First-principles data

## interstitial H in amorphous In-Sn oxide (In:Sn = 5:1)
DD-PBE0 + transition-state theory with r2SCAN prefactors results
remark: a learned potential made the glass; the activation energy is too high, to judge by measurements on In-Ga-Zn oxides
sample-to-sample spread (σ) of the diffusion activation energy E_a, q = +1, over 100–400 °C: 0.10 eV

## H_i defect in amorphous In-Sn-Zn oxide, cation ratio In:Sn:Zn = 3:1:2
r2SCAN + transition-state theory results
remark: a learned potential made the glass; the activation energy is too high, to judge by measurements on In-Ga-Zn oxides
sample-to-sample spread (σ) of the diffusion activation energy E_a, q = +1, over 100–400 °C: 0.06 eV